First-principles data

O vacancy with added F near the amorphous HfO₂/amorphous InGaZn₄O₇ interface (0.9 angstroms inside the InGaZn₄O₇ (amorphous) from interface 2) was studied in HSE (remark: one site in one model; a nearby site is lower; a lower state of another sort isn't counted; a lower structure may be missing; not checked against measurements), where its binding energy versus interstitial F 6.1 Å into amorphous InGaZn₄O₇, positive if bound, p-type limit with E_F at the a-InGaZn₄O₇ VBM equals 3.28 eV and its fluorine binding energy with respect to interstitial F 6.1 Å into amorphous InGaZn₄O₇ (positive = bound), Fermi level in the middle of the amorphous InGaZn₄O₇ band gap equals 3.28 eV.